DFT results

At the HSEsol level, the (100) surface plane of tetragonal AgCsCl2 (5.0 Å slab) shows an IP of 6.66 eV. According to DFT-r2SCAN, the (010) surface of Cs2Cd2OSe2 in C2/m (8.7 Å film) has an IP of 4.49 eV. At the HISS level, the (110) surface plane of tetragonal NbRuO4 in I4_1md (9.6 Å slab) shows an IP of 8.06 eV. At the DFT-PBEsol level, the (10-10) surface of TeO3 in R-3c (5.7 Å film) shows an IP of 8.57 eV.